{"formula": "isolated slab with 8 metal-atom layers built from bulk P42/nmc HfO₂ in the (100) orientation", "case": "indexed on a 3.6 × 3.6 × 5.2 Å cell, with 3 HCl taken up on each face per 37 Å² cell", "xc": "r²SCAN on r²SCAN+rVV10 geometries", "remark": "not checked against measurements; rough, as the bare film leaves this phase", "ΔE_ads per HCl vs. the bare slab (exothermic if negative) [eV]": -1.256}
{"formula": "a free-standing (001) film of 8 cation layers cut from polar orthorhombic (Pca21) Hf0.5Zr0.5O2", "case": "polar axis c, Hf and Zr in alternate planes, 1×2 cell, with 1 × (O²⁻ added on the positive face and O²⁻ taken off on the negative face) per 53 Å² cell", "xc": "r²SCAN+rVV10", "remark": "not checked against measurements; rough, as the bare film leaves this phase", "reaction energy ΔEr for placing charges on the bare slab's two surfaces (per pair, exothermic if negative) [eV]": 1.338}
{"formula": "vacuum-separated ZrO₂ (011) slab containing 12 cation planes and constructed from the non-centrosymmetric orthorhombic structure (space group Pca2_1)", "case": "polar axis c, with 1 × (F⁻ added on the positive face and O replaced by F on the negative face) per 38 Å² cell", "xc": "LDA on r²SCAN+rVV10 geometries", "remark": "not checked against measurements; rough, as the bare film leaves this phase", "reaction energy per pair of surface charges added to the bare film, consuming HF and releasing H₂O (negative = favorable) [eV]": -2.401}